Computed values

According to r2SCAN ΔSCF on r2SCAN+rVV10 geometries, a surface Ru atom (bonded to 9 Ru, and to N of the adsorbate; 1.1 Å below the adsorbate-free surface's top heavy atom) beside the adsorbed product of the step Ti(NMe2)4 → Ti(NMe2)3* + NMe2* on Ru(0001), with a quarter layer of O in hcp hollows (2×2) (coverage 0.99 per nm²) (remark: its lab check passed, but had no case like this; the product may have lower forms) has a Ru 3d5/2 binding energy (referenced to the Fermi level, calibrated to one measured line) of 280.01 eV, a XPS chemical shift of Ru 3d5/2 from the substrate component of 0.01 eV, an initial-state contribution to the Ru 3d5/2 core-level shift relative to the substrate peak of 0.01 eV and a Ru 3d5/2 XPS shift due to final-state effects, measured from the substrate's own peak of 0.00 eV.